Simulation summary

BLYP predicts that a Ba atom occupying a Cs lattice site in TcCsCl<sub>6</sub> in #166 (substitution level 1/4) (remark: doubtful: the average over energy may be far from the value at the Fermi level itself, and can even change the other way) has an electronic density of states near the Fermi level (within about 0.4 eV) of 0.964 states/eV per atom.

BEEF-vdW predicts that CuLaP in #63 has an electronic density of states near the Fermi level (within about 0.4 eV) of 0.632 states/eV per atom.

r²SCAN gives neutral antisite Si on the Sn sublattice (next to 1 Ge, 2 Si and 1 Sn) in ordered Si<sub>0.5</sub>Ge<sub>0.125</sub>Sn<sub>0.375</sub> in #25 (cell size N<sub>atoms</sub> = 32) an electronic density of states near the Fermi level (within about 0.4 eV) of 0.044 states/eV per atom.

r²SCAN predicts that a neutral Al vacancy in Cu5AlP in P4/mmm (28-atom cell) has an electronic density of states near the Fermi level (within about 0.4 eV) of 0.301 states/eV per atom.